Simulation summary

Formula; System; Theory; Remark; Electric quadrupole interaction constant C_Q(⁶⁷Zn) [MHz]
low-density a-InGaZnO4 model with ρ = 4.75 g·cm⁻³; "Zn atom (bonded to 3 O; to 4 O without the defect; 3.05 Å from the defect) at an O vacancy holding one H (charge -1; as H on metal; the missing O was bonded to 1 In and 3 Zn; nearest metals Zn at 1.7 Å, In at 2.0 Å, Zn at 2.3 Å, Zn at 3.1 Å and Zn at 3.2 Å)"; HSE06 on r2SCAN geometries; "such values missed their lab check; a learned potential made the glass; it may ionize in a larger cell; metals trap two of the electrons, and in HSE06 such forms are almost never as stable as charge +1"; 49.8